Computed values

crystal; space group; system; functional; remark; result
ZrRhSn; No. 190; Ir incorporated on the Rh sublattice (9-fold site), on 1 of 12 sublattice sites; r²SCAN; -; near-Fermi-level density of states (DOS, window half-width ≈ 0.4 eV) 0.357 states/eV per atom
Ta4NbW3Ir2; No. 38; -; r2SCAN+rVV10+SOC; doubtful: it includes the strain energy of another functional's geometry; energy relative to the composition-weighted average of Ta2W2Ir and Ta2Nb2Ir in their I4/mmm forms -19.31 meV per atom
ZrSnS3Se; No. 31; -; HSE06+D3(BJ); -; "computed largest eigenvalue gap in the neighborhood of the Fermi level 0.761 eV; computed E_LUMO − E_HOMO 0.761 eV"
Zr5Ir3; P63/mcm; Ti substituting for Zr (8-fold site), 1 in 20; PBEsol; -; near-Fermi-level density of states (DOS, window half-width ≈ 0.4 eV) 0.855 states/eV per atom
AuNi5Te8; No. 119; -; PBEsol; -; near-Fermi-level density of states (DOS, window half-width ≈ 0.4 eV) 0.610 states/eV per atom
monoclinic WO3; P21/c; Zn substituting for W (site 2 of 2), 1 in 8; optB88-vdW; doubtful: a missing or small moment may come from starting with too little spin, or none; "net spin magnetization integrated over the cell 0.000 Bohr magnetons; largest local spin magnetic moment μ_spin 0.000 Bohr magnetons"
CaRhBi2; No. 129; -; TM; -; near-Fermi-level density of states (DOS, window half-width ≈ 0.4 eV) 0.608 states/eV per atom
VS; No. 187; (11-20) slab, 9.3-Å-thick slab; PBEsol; -; "near-Fermi-level density of states (DOS, window half-width ≈ 0.2 eV) 0.775 states/eV per atom; electron spin polarization in an energy window around E_F 3.82 %; largest local spin magnetic moment μ_spin 1.395 Bohr magnetons"
BaBi2O4; No. 166; two-dimensional (2D) nanosheet, layer count 3; SevenNet-0+D3(BJ) (machine-learned potential); -; energy of cleavage 0.39 J/m2
Cd2SnO4; Pbam; Pt substituting for Cd, 1 in 8; r²SCAN; -; "unit cell dimension a 5.594 Å; b 9.921 Å; unit-cell parameter c 3.216 Å; ⟨d_NN⟩ (dopant site, 6-fold coordination) 2.345 Å; relative change in volume per atom 0.473 %"
NaZnAsO4; No. 82; (100) slab, 10.2-Å-thick slab; r²SCAN; -; "avg. NN distance r_NN 1.809 Å; z_max − z_min of the slab's atomic positions 9.445 Å; shortest nearest-neighbor distance 1.647 Å"
Sr3InCrO6; No. 167; -; PBEsol; not the ground state; largest local spin magnetic moment μ_spin 2.434 Bohr magnetons
Gd3CI3; No. 11; Y incorporated on the Gd sublattice (3-fold site), on 1 of 12 sublattice sites; r²SCAN; -; "near-Fermi-level density of states (DOS, window half-width ≈ 0.4 eV) 0.317 states/eV per atom; electron spin polarization in an energy window around E_F -23.52 %; net spin magnetization integrated over the cell 79.31 Bohr magnetons; largest local spin magnetic moment μ_spin 6.893 Bohr magnetons"
Mg2Zn2SiGeO8; No. 8; -; r²SCAN; -; "mass density 4.238 g/cm^3; avg. NN distance r_NN 1.772 Å; unit cell dimension a 10.31 Å; b 6.015 Å; unit-cell parameter c 6.899 Å; interaxial angle β in the conventional cell 131.6 °"
W4Mn5Cr3Ge2Si2; No. 42; -; r²SCAN; -; enthalpy of formation 0.12 eV per atom
Ag2BiInS4; No. 31; -; r²SCAN; -; "unit cell dimension a 9.188 Å; b 6.858 Å; unit-cell parameter c 6.538 Å"
YB2C2; No. 140; (101) slab, 8.5-Å-thick slab; r²SCAN; -; workfunction 3.14 eV
FeCo4Ni7; P-1; (001) surface, 6.0 Å film; r²SCAN; -; "avg. NN distance r_NN 2.422 Å; z_max − z_min of the slab's atomic positions 4.000 Å; shortest nearest-neighbor distance 2.397 Å"
ZrCoZn4; No. 51; Cu incorporated on the Co sublattice, 12.5% Cu doping; r²SCAN; -; "unit cell dimension a 6.725 Å; b 4.061 Å; unit-cell parameter c 6.529 Å; ⟨d_NN⟩ (dopant site, 7-fold coordination) 2.453 Å; relative change in volume per atom 0.312 %"
Sr4Pt3P; No. 25; Na incorporated on the Sr sublattice (next to 4 P and 3 Pt), on 1 of 16 sublattice sites; HSE06; doubtful: it includes the strain energy of another functional's geometry; substitution energy 0.97 eV
U2BiN2; No. 139; -; PBEsol; -; "near-Fermi-level density of states (DOS, window half-width ≈ 0.2 eV) 1.648 states/eV per atom; electron spin polarization in an energy window around E_F 96.09 %; largest local spin magnetic moment μ_spin 1.183 Bohr magnetons"
FeCo7Ni2; P3m1; -; PBEsol; -; enthalpy of formation 0.01 eV per atom
SnSi3C; No. 8; -; BLYP; doubtful: it includes the strain energy of another functional's geometry; enthalpy of formation 0.44 eV per atom
K2CdGeSe3S; No. 8; -; r²SCAN; -; conduction-band effective mass 0.52 m₀
NaLa2TaO6; No. 146; N incorporated on the O sublattice (site 1 of 2), on 1 of 24 sublattice sites; SevenNet-0 (machine-learned potential); -; substitution energy 4.63 eV
Ga3AlTeSe3; No. 156; neutral Al vacancy (next to 1 Ga and 3 Te), 64 atoms per supercell; r2SCAN+D3(BJ); -; "average nearest-neighbor outward relaxation at the defect site 0.034 Å; displacement d_max of the most displaced host atom 0.786 Å"
La2Ru2Ir2As3P; No. 5; -; HISS; doubtful: the cell and its end members may not have kept one structure; energy relative to the composition-weighted average of LaRuIrAs2 and LaRuIrP2 in their I-4m2 forms -2.315 meV per atom
SnC; R-3m; (11-20) surface, 7.1 Å film; LDA; -; computed E_gap 0.00 eV
Re2SSeTe2; No. 2; -; r2SCAN+D3(BJ); -; V/N 22.6 Å³ per atom
AuPO4; No. 82; -; rSCAN; -; V/N 12.4 Å³ per atom
ZrRhPdAu; Pmmm; Zn substituting for Pd, 1 in 8; r²SCAN; -; near-Fermi-level density of states (DOS, window half-width ≈ 0.4 eV) 0.536 states/eV per atom
Sr3Rh2Cu; R-3c; neutral Sr vacancy, 24-atom cell; PBEsol; -; near-Fermi-level density of states (DOS, window half-width ≈ 0.4 eV) 0.598 states/eV per atom